Hf3InP (Cmcm) (+2.4% uniaxial strain along [010]) was studied in MACE-MPA-0 (machine-learned potential), where its E_strained − E_unstrained equals 1.986 meV atom⁻¹ and its tension-positive uniaxial stress equals 1.316 GPa.
Within rev-vdW-DF2, Sb2STe2 (P2/m) (+1% uniaxial strain along [010]) is found to have an E_strained − E_unstrained of 0.497 meV atom⁻¹ and a tension-positive uniaxial stress of 0.544 GPa.
Al3Ga3S6TeSe2 (No. 8) (+1% biaxial strain in the (001) plane) was studied in PET-OMAD-S (machine-learned potential), where its E_strained − E_unstrained equals 1.035 meV atom⁻¹ and its mean biaxial stress (tension positive) equals 0.725 GPa.
antiperovskite Ca3SnO (No. 221) (-0.75% uniaxial strain along [111]) was studied in r2SCAN meta-GGA, where its E_strained − E_unstrained equals 0.586 meV atom⁻¹ and its tension-positive uniaxial stress equals -0.971 GPa.